{"formula": "Y4MgAu5", "sg": "P4/mmm", "xc": "DFT (r2SCAN)", "spectral extent of optical hyperbolicity [eV]": 0.00, "mean ε2 over 800–2500 nm (interband only, no Drude term)": 34}
{"formula": "Ni2Cu5Zn5", "sg": "C2/m", "xc": "DFT (r2SCAN)", "spectral extent of optical hyperbolicity [eV]": 0.00, "mean ε2 over 800–2500 nm (interband only, no Drude term)": 29}
{"formula": "Ba2NiRh3Sn4", "sg": "P-4m2", "xc": "DFT (r2SCAN)", "spectral extent of optical hyperbolicity [eV]": 0.00, "mean ε2 over 800–2500 nm (interband only, no Drude term)": 34}
{"formula": "La2Zn3Ge4", "sg": "Cmce", "xc": "DFT (r2SCAN)", "spectral extent of optical hyperbolicity [eV]": 0.00, "mean ε2 over 800–2500 nm (interband only, no Drude term)": 36}
{"formula": "YAsSe", "sg": "P4/nmm", "xc": "DFT (r2SCAN)", "spectral extent of optical hyperbolicity [eV]": 1.83, "mean ε2 over 800–2500 nm (interband only, no Drude term)": 10}
{"formula": "SrPdAu2Ge", "sg": "Imm2", "xc": "DFT (r2SCAN)", "spectral extent of optical hyperbolicity [eV]": 0.00, "mean ε2 over 800–2500 nm (interband only, no Drude term)": 25}
{"formula": "La2Au2Zn", "sg": "C2/m", "xc": "DFT (r2SCAN)", "spectral extent of optical hyperbolicity [eV]": 0.00, "mean ε2 over 800–2500 nm (interband only, no Drude term)": 50}
{"formula": "Ca3Ni7Al2", "sg": "R-3m", "xc": "DFT (r2SCAN)", "spectral extent of optical hyperbolicity [eV]": 0.00, "mean ε2 over 800–2500 nm (interband only, no Drude term)": 50}